Calculated properties

formula & symmetry & case & method & remark & result \\
\hline
Au$_3$MgZr$_2$(101) surface & P4/mmm, tetragonal & slab thickness = 11.9 Å & DFT-HSE06 & - & density of electronic states g(E) within roughly 0.2 eV on either side of the Fermi level 0.630 states/eV per atom \\
Ba$_6$NiPt(10$\bar{1}$0) surface & P$\bar{3}$1c, trigonal & slab thickness = 13.2 Å & BEEF-vdW & - & density of electronic states g(E) within roughly 0.2 eV on either side of the Fermi level 0.889 states/eV per atom \\
Ag$_3$Al$_6$Zn(10$\bar{1}$0) surface & P$\bar{3}$m1, trigonal & slab thickness = 10.2 Å & HSE03 & - & density of electronic states g(E) within roughly 0.2 eV on either side of the Fermi level 0.335 states/eV per atom \\
AgAu$_4$Sn(100) surface & C2/m, monoclinic & slab thickness = 9.6 Å & HISS & doubtful & density of electronic states g(E) within roughly 0.2 eV on either side of the Fermi level 0.230 states/eV per atom \\
TaMo3 & C2/m & (100) surface, 7.9 Å film & optB88-vdW & - & density of electronic states g(E) within roughly 0.2 eV on either side of the Fermi level 0.923 states/eV per atom \\
W5As4 & - & (110) film, about 14 Å thick, with Sb for the outermost As & DFT-PBEsol & - & density of electronic states g(E) within roughly 0.2 eV on either side of the Fermi level 0.570 states/eV per atom \\
Ba$_2$Sr$_7$ & - & (10$\bar{1}$1)-oriented film, ~10 Å thick ({811} of the parent cubic lattice) & optB88-vdW & - & density of electronic states g(E) within roughly 0.2 eV on either side of the Fermi level 1.366 states/eV per atom \\
PdNi2 & P-3m1 & - & DFT (LDA) & - & density of electronic states g(E) within roughly 0.2 eV on either side of the Fermi level 1.737 states/eV per atom; spin polarization P close to the Fermi level -71.14 %; maximum atom-resolved spin moment 0.719 μB \\